Calculated properties

monoclinic LiRuF5 (C2/c); r²SCAN; quadrupole coupling size (Ru): 180 MHz; highest NQR line (Ru): 49.2 MHz
cubic V6GaSn (Pm-3); r²SCAN; quadrupole coupling size (Ga): 4.82 MHz; highest NQR line (Ga): 2.41 MHz; field gradient Vzz (Sn): 1.57 ×10²¹ V/m²; field gradient's asymmetry (Sn): 0.00
hexagonal Y2CBi (P63/mmc); r²SCAN; quadrupole coupling size (Bi): 807 MHz; highest NQR line (Bi): 135 MHz
LiBa2Fe2N3 (C2/c); r²SCAN; quadrupole coupling size (Ba): 61.7 MHz; highest NQR line (Ba): 31.3 MHz; field gradient Vzz (Fe): 9.76 ×10²¹ V/m²; field gradient's asymmetry (Fe): 0.72